Computed values

ordered In0.5Al0.5As0.5Sb0.5 (P222_1) / LC-ωPBE+SOC / calculated Eg^dir: 4.912 eV
orthorhombic ruthenium diboride, +2.25% shear strain between [001] and [100] / HSE06 / electronic density of states near the Fermi level (within about 0.2 eV): 0.119 states/eV per atom / strain energy: 1.662 meV per atom / shear stress τ: 2.654 GPa
RhCdTlI6 (P312) / PBEsol+DMFT / max. long-lived d moment (PM state): 0.000 μB / largest instantaneous d-electron local moment: 1.123 μB
ZnRbAs (P4/nmm) / PBEsol / bulk modulus K: 24 GPa